Computed values

Q: What does B1WC give for Ag2HgGeS2Se2 (Fmm2)?
A: The calculated direct gap E$_g$,dir is 0.788 eV.

Task: estimate the Stillinger-Weber (force field) result for ordered Cd$_{0.25}$Hg$_{0.75}$S$_{0.25}$Se$_{0.75}$ (No. 6).
Answer: cell volume per atom 27.2 Å3/atom

Task: estimate the DD-r2SCANH result for ZnBe$_4$SSe$_4$ (No. 119).
Answer: calculated electronic band gap 3.89 eV

Q: What does HISS+SOC give for Cu2ZnCl4 (I-42m)?
A: The cell volume per atom is 22.8 Å3/atom.

Q: What does rVV10 give for Sn$_3$S$_2$Se$_2$Te$_2$ (No. 156)?
A: The elastic stiffness constant C$_{33}$ is 32.61 GPa, the elastic stiffness constant C$_{44}$ is 7.40 GPa and the ν$_{VRH}$ is 0.339.

Task: estimate the r2SCAN meta-GGA result for epsilon-Au$_3$In (+0.75% (001) biaxial strain).
Answer: distance from In to its farthest first-shell neighbor 3.033 Å and strain component in the direction normal to (001) -1.032 %

Task: estimate the RS-DDH result for BiSbSTe2 (Cm) (-2% uniaxial strain along [010]).
Answer: calculated electronic band gap 0.68 eV

Task: estimate the r2SCAN meta-GGA result for AgCu2Br4 (I-4).
Answer: E$_f$ -0.52 eV atom⁻¹

Q: What does HISS+SOC give for LiAgCdSiSe$_3$Te (No. 1)?
A: The calculated direct gap E$_g$,dir is 2.265 eV and the harmonic mean of the directional hole effective masses is 0.864 m0.

Q: What does rigid-ion Morse (force field) give for spinel Ni$_2$GeO$_4$ (+1% (001) biaxial strain) (remark: without LO-TO splitting)?
A: The top zone-centre optical mode is 879 cm⁻¹.

Task: estimate the DFT (PBEsol) result for Ta$_4$N$_2$PAs (No. 187).
Answer: elastic stiffness constant C$_{33}$ 392.7 GPa, elastic stiffness constant C$_{44}$ 122.8 GPa, ν$_{VRH}$ 0.328, longitudinal sound velocity v$_l$ (polycrystalline) 5.239 km s⁻¹, polycrystalline transverse sound velocity 2.648 km s⁻¹ and θ$_D$ from the mean sound velocity 372.1 K

Q: What does AM05 give for ordered In$_{0.2}$Al$_{0.8}$P$_{0.2}$As$_{0.8}$ (No. 160) (uniaxial strain ∥ [0001]: +1.5%)?
A: The cell volume per atom is 23.7 Å3/atom.